Simulation summary

VCo2Ga3 (space group P4/mmm) was studied in r²SCAN, where its lightness in the CIE L*a*b* color space equals 79, its a* equals 3, its CIELAB b* equals 6 and its CIE 1976 a,b chroma equals 7.
NiRu2 (space group Cmcm) was studied in r²SCAN, where its lightness in the CIE L*a*b* color space equals 88, its a* equals 1, its CIELAB b* equals 1 and its CIE 1976 a,b chroma equals 1.
monoclinic Sc3PTe2 (space group C2/m) was studied in r²SCAN, where its lightness in the CIE L*a*b* color space equals 61, its a* equals 3, its CIELAB b* equals -1 and its CIE 1976 a,b chroma equals 3.
tetragonal intermetallic Zn5Al (space group P4/mmm) was studied in r²SCAN, where its lightness in the CIE L*a*b* color space equals 93, its a* equals 6, its CIELAB b* equals 3 and its CIE 1976 a,b chroma equals 6.
tetragonal intermetallic Ru4Rh4Pt (space group I4/mmm) was studied in r²SCAN, where its lightness in the CIE L*a*b* color space equals 91, its a* equals 0.00, its CIELAB b* equals 2 and its CIE 1976 a,b chroma equals 2.
Within r²SCAN, tetragonal YSc2MgC (yttrium scandium magnesium carbide) (space group P4/mmm) is found to have a lightness in the CIE L*a*b* color space of 74, an a* of -6, a CIELAB b* of 0.00 and a CIE 1976 a,b chroma of 6.
Within r²SCAN, tetragonal intermetallic YSc4In15 (space group P4/mmm) is found to have a lightness in the CIE L*a*b* color space of 87, an a* of -1, a CIELAB b* of 7 and a CIE 1976 a,b chroma of 7.
Within r²SCAN, tetragonal HfTaSb (hafnium tantalum antimonide) (space group I4/mmm) is found to have a lightness in the CIE L*a*b* color space of 76, an a* of -3, a CIELAB b* of 3 and a CIE 1976 a,b chroma of 5.
Within r²SCAN, orthorhombic intermetallic Y6PtCu5 (space group Cmmm) is found to have a lightness in the CIE L*a*b* color space of 70, an a* of 2, a CIELAB b* of 11 and a CIE 1976 a,b chroma of 11.
Within r²SCAN, PdZr3S6 (space group R-3) is found to have a lightness in the CIE L*a*b* color space of 60, an a* of -3, a CIELAB b* of -3 and a CIE 1976 a,b chroma of 4.
LaCoC (space group P21/c) was studied in r²SCAN, where its lightness in the CIE L*a*b* color space equals 77, its a* equals 0.00, its CIELAB b* equals 2 and its CIE 1976 a,b chroma equals 2.
Within r²SCAN, tetragonal intermetallic Au4Zn5 (space group I4/mmm) is found to have a lightness in the CIE L*a*b* color space of 91, an a* of 0.00, a CIELAB b* of 3 and a CIE 1976 a,b chroma of 3.
Within r²SCAN, CrIrGa2 (space group Fm-3m) is found to have a lightness in the CIE L*a*b* color space of 72, an a* of 2, a CIELAB b* of 1 and a CIE 1976 a,b chroma of 2.
Within r²SCAN, orthorhombic intermetallic Ta6NbMo5 (space group Cmmm) is found to have a lightness in the CIE L*a*b* color space of 76, an a* of 3, a CIELAB b* of 0.00 and a CIE 1976 a,b chroma of 3.
rhombohedral intermetallic Ba2PdPtCu6 (space group R-3m) was studied in r²SCAN, where its lightness in the CIE L*a*b* color space equals 79, its a* equals 6, its CIELAB b* equals 5 and its CIE 1976 a,b chroma equals 7.
rhombohedral intermetallic Hf4MnIr2 (space group R-3m) was studied in r²SCAN, where its lightness in the CIE L*a*b* color space equals 75, its a* equals -1, its CIELAB b* equals -1 and its CIE 1976 a,b chroma equals 2.
SrRuIrGe2 (space group I-4m2) was studied in r²SCAN, where its lightness in the CIE L*a*b* color space equals 71, its a* equals 4, its CIELAB b* equals 3 and its CIE 1976 a,b chroma equals 5.
La2ScPd9 (space group P4/mmm) was studied in r²SCAN, where its lightness in the CIE L*a*b* color space equals 77, its a* equals -2, its CIELAB b* equals -2 and its CIE 1976 a,b chroma equals 3.
Within r²SCAN, trigonal SrPt6B4 (strontium platinum boride) (space group P-3m1) is found to have a lightness in the CIE L*a*b* color space of 73, an a* of 1, a CIELAB b* of 10 and a CIE 1976 a,b chroma of 10.
monoclinic intermetallic Ca2LaAu2 (space group P2_1/m) was studied in r²SCAN, where its lightness in the CIE L*a*b* color space equals 81, its a* equals -1, its CIELAB b* equals 9 and its CIE 1976 a,b chroma equals 9.
Within r²SCAN, tetragonal BaZnGaGe2 (barium zinc gallium germanide) (space group I-4m2) is found to have a lightness in the CIE L*a*b* color space of 82, an a* of -2, a CIELAB b* of 1 and a CIE 1976 a,b chroma of 3.
trigonal SrPt2CuSi2 (strontium platinum copper silicide) (space group P-3m1) was studied in r²SCAN, where its lightness in the CIE L*a*b* color space equals 83, its a* equals -7, its CIELAB b* equals 20 and its CIE 1976 a,b chroma equals 21.
Co2ZnGa (space group P4/mmm) was studied in r²SCAN, where its lightness in the CIE L*a*b* color space equals 77, its a* equals -2, its CIELAB b* equals 4 and its CIE 1976 a,b chroma equals 4.
tetragonal intermetallic Sc5Pd4Pt (space group P4/mmm) was studied in r²SCAN, where its lightness in the CIE L*a*b* color space equals 72, its a* equals 6, its CIELAB b* equals 30 and its CIE 1976 a,b chroma equals 30.